DFT results

[DD-RSH-CAM] rhombohedral aluminium trifluoride, Ag at an interstitial site (Ag_{i}) (remark: a lower state may be missing; the carriers may be the host's own; a charge may not be stable; this method missed its lab check on levels): free-to-bound emission linewidth at 300 K (electron capture in charge state +2) = 0.89 eV
[DD-RSH-CAM] 1T-HfS2 (P-3m1), Ti on Hf's site (remark: this method missed its lab check on levels): FWHM at 300 K of the luminescence from hole capture by a centre of charge -1 = 0.40 eV